First-principles data

crystal, symmetry, system, method, defect formation energy of the +1 charge state for EF at the valence band edge [eV]
Pb2B2O5, "P1, triclinic", "Eu_Pb, lattice site 1a (0.66 0.47 0.66), growth environment most favourable for its incorporation", r2SCAN with HSE06 band edges, -0.65